Computed values

Formula & Functional & Formation enthalpy [eV per atom] \\
\hline
monoclinic lanthanum dititanate & RPBE & -3.2 \\